DFT results

## Sr<sub>3</sub>Bi<sub>2</sub>Al<sub>2</sub>O<sub>3</sub> [R32, No. 155]
r2SCANh results
calculated minimum direct band gap: 2.27 eV
calculated band gap with SOC: 1.79 eV
crystal density: 5.32 g/cm3
signed distance to the hull of all other phases (positive above): 26 meV per atom

## Re<sub>5</sub>RuN<sub>2</sub> [P2/m, No. 10]
r²SCAN results
formation energy: -0.1 eV atom⁻¹

## Ag2GeO3 [P212121]
DD-r2SCANH with spin-orbit coupling results
calculated band-gap energy: 1.8 eV
measured: Ag2GeO3 (phase not stated): band gap = 1.8 eV

## Tl<sub>2</sub>Ga<sub>2</sub>Se<sub>3</sub>S [C2/c, No. 15]
r²SCAN results
energy cost of the most favourable interchange of two atoms of different species: 2.36 eV

## LaSbSe<sub>4</sub> [P2<sub>1</sub>/m, No. 11]
r2SCAN+D4 results
K<sub>0</sub>: 60 GPa

## Ag<sub>4</sub>Ru<sub>4</sub>O<sub>13</sub> [P2/c, No. 13]
r²SCAN results
formation energy: -0.7 eV atom⁻¹

## CuMg<sub>11</sub>Ni<sub>12</sub>O<sub>24</sub> [P-1, No. 2]
r2SCAN+U results
crystal density: 5.34 g/cm3
signed distance to the hull of all other phases (positive above): 12 meV per atom

## HfPt<sub>4</sub> [P4/m, No. 83]
r²SCAN results
net spin moment: 0.0 μB/atom

## LaCdAsO [R-3m]
r²SCAN results
V/N: 21 Å³/atom

## Cs<sub>2</sub>Ca<sub>6</sub>Au<sub>2</sub>PbSb<sub>3</sub> [P4mm, No. 99], element: Cs
r2SCAN+rVV10, harmonic results
lowest Γ-point optical phonon frequency (r2SCAN, negative if imaginary): 25 cm^-1
r2SCAN maximum zone-center phonon frequency without the nonanalytic correction: 213 cm^-1
DFT (r2SCAN) frequency of the lowest-lying period-doubling lattice mode (imaginary taken as negative): 9 cm^-1
r2SCAN most negative phonon frequency (0 if no imaginary modes): 0 cm^-1
ω<sub>max</sub> (r2SCAN): 229 cm^-1
mean vibrational frequency from the r²SCAN functional: 105 cm^-1

## ScZr<sub>2</sub>N<sub>3</sub>(10-13) surface [P-3m1, No. 164]
r²SCAN results
E<sub>surf</sub>: 2.0 J/m2

## Li5RhPd4In6 [F-43m], (111) surface
r2SCAN+rVV10 results
E<sub>surf</sub>: 1.0 J/m2

## Li<sub>2</sub>Zn<sub>5</sub>TiS<sub>8</sub> [P-4, No. 81]
r²SCAN results
V/N: 20 Å³/atom

## Cu<sub>6</sub>SnWSe<sub>8</sub> [F-43m, No. 216]
r2SCAN+rVV10 results
crystal density: 6.19 g/cm3
signed distance to the hull of all other phases (positive above): -11 meV per atom
E<sub>coh</sub>: 3.99 eV atom⁻¹

## La<sub>4</sub>Co<sub>3</sub>AlO<sub>12</sub> [R-3c, No. 167]
r2SCAN+U results
formation energy: -2.8 eV atom⁻¹

## Sc2Co5NiB [I4mm]
r²SCAN results
V/N: 12 Å³/atom

## Li<sub>2</sub>Sr<sub>2</sub>Mg<sub>2</sub>SiTeSe<sub>2</sub> [P-3m1, No. 164], neutral Te vacancy, μ_Te at the Te-rich limit
r²SCAN results
energy of formation: 4.5 eV

## α-MnBi(10-12) surface, slab: large
r²SCAN results
hydrogen adsorption energy calculated with the r²SCAN functional: 0.22 eV
DFT-r2SCAN CO adsorption energy: -0.58 eV
difference in adsorption energy (H minus CO) at the r2SCAN level: 0.80 eV

## V3Fe [Fm-3m]
r²SCAN results
max. atomic moment: 1.73 μ_B
saturation magnetization: 0.16 T
abs((N_↑ − N_↓)/(N_↑ + N_↓)) at E<sub>F</sub>: 58 %

## Hf<sub>24</sub>In<sub>7</sub>Ga<sub>8</sub>B<sub>24</sub> [P321, No. 150]
r²SCAN results
V/N: 15 Å³/atom

## Cu<sub>2</sub>Si [Immm, No. 71]
r²SCAN results
net spin moment: 0.0 μB/atom

## Na2NiSnO4 [P2/c]
r2SCAN+U results
max. atomic moment: 1.70 μ_B
saturation magnetization: 0.00 T
energetic preference for ferromagnetism over the lowest-lying alternative ordering: -2 meV per magnetic atom

## Y<sub>6</sub>Hf<sub>5</sub>N<sub>9</sub> [R-3m, No. 166]
r²SCAN results
formation energy: -1.8 eV atom⁻¹

## BaRh2Ge2 [I4/mmm]
r²SCAN results
K<sub>0</sub>: 71 GPa